Simulation summary

Formula  Symmetry  System  Functional  Result
Rb₂AgAsSe₄  Fddd, no. 70  -  r2SCAN+rVV10  net spin moment 0.00 μB/atom
cubic double perovskite Ba₂ScTaO₆  -  -  r2SCAN meta-GGA  K0 163 GPa
NaAlSi₂O₆ jadeite  -  temperature: 300  Boltzmann equation in PET-MAD, on a structure that the potential relaxed and DFT didn't  MLIP-BTE lattice thermal conductivity κL in the best-conducting direction at 300 K 11.38 W m⁻¹ K⁻¹; lattice contribution to the thermal conductivity at 300 K, minimized over direction (Boltzmann equation, ML interatomic potential) 6.87 W m⁻¹ K⁻¹; lattice thermal conductivity anisotropy ratio κ_max/κ_min at 300 K (BTE, machine-learned potential) 1.66; isotopically pure mean κL at 300 K (MLIP, BTE) 8.46 W m⁻¹ K⁻¹; relative weight of the Wigner coherence term in κ_lat at 300 K (BTE with an ML interatomic potential) 7.68 %; four-phonon scattering fraction for heat-carrying phonons at 300 K (BTE, MLIP) 4.9 %
Rb₂(SeH)I  R3m, no. 160  -  r2SCAN+rVV10  shear modulus of elasticity 6 GPa; E 15 GPa
AlTiSbO₆  P4₂nm, no. 102  temperature: 300  r2SCAN+U  r²SCAN+U Boltzmann transport lattice thermal conductivity κ_lat along [001] at 300 K 18.46 W m⁻¹ K⁻¹
LiAg₃Ni₂O₆  C2/m, no. 12  -  r2SCAN+U  shear modulus of elasticity 47 GPa; E 129 GPa
Sr₃C₆F₅(0001)  P6̄m2, no. 187  -  r2SCAN meta-GGA  specific surface energy 0.46 J/m²
Hf₂O₃Se  P2₁, no. 4  -  DD-r2SCANH with spin-orbit coupling  theoretical E_gap 4.08 eV